DFT results

dimerized Si(100)-(2×1) surface saturated with one Cl atom per dimer atom, reaction MoCl5 → MoCl4(Cl)* + Cl* (in which the surface's Si-Cl bond parts, with what it took from the surface in brackets), surface cell area 1.18 nm², p = 10 Pa by transition-state theory on optB88-vdW//r2SCAN+rVV10 (remark: r2SCAN+rVV10 missed its lab check on sticking probabilities; the product can fall back, so it assumes a further step that takes 1 s) → log10 of the net rate per site in s⁻¹, ignoring competing reactions (150 °C) -8.3, log10 of the net rate per site in s⁻¹, ignoring competing reactions (250 °C) -9.2, log10 of the net rate per site in s⁻¹, ignoring competing reactions (350 °C) -9.7, log10 of the net rate per site in s⁻¹, ignoring competing reactions (450 °C) -10.1
bare TiN(100), reaction Ru(acac)2(CO)2 → C12H13O6Ru* + H* (by C-H scission, with the H going to the surface's N; Ru(acac)2(CO)2 = bis(acetylacetonato)dicarbonylruthenium) at a full inhibitor layer of butanethiol (bound by BuSH → C4H9S* + ½ H2; 5.6 per nm²), less one molecule per cell,, 1.78 nm² cell by r2SCAN+rVV10 (remark: not checked against measurements; from a constrained structure, not a true saddle; its electronic state is in doubt; the reference layer relaxed to a lower form) → activation barrier (from the adsorbed state) 4.77 eV